Computed values

HSE predicts that Sc on the Ca site (Sc_{Ca}) in CaF2 (calcium difluoride) [Fm-3m] has a distance from the Sc atom to its nearest neighbour, F (charge +1) of 2.17 Å, a displacement of the Sc atom from the lattice site (charge +1) of 0.00 Å, a distance from the Sc atom to its nearest neighbour, F (charge 0) of 2.32 Å, a displacement of the Sc atom from the lattice site (charge 0) of 0.00 Å, a distance from the Sc atom to its nearest neighbour, F (charge -2) of 2.28 Å and a displacement of the Sc atom from the lattice site (charge -2) of 0.27 Å.